First-principles data

According to DFT-r2SCAN, polar o-HfO2 with 6.25% of the cations replaced by Lu and 1.56% of the O sites left vacant as compensation ((111) film, +2% biaxial strain, Hf30Lu2O63 SQS cell, single domain, axis 1 = long axis, axis 3 ∥ P (fluorite reference)) (remark: not checked against measurements) has an elastic constant C44 of 81 GPa, an elastic constant C55 of 53 GPa and an elastic constant C66 of 101 GPa.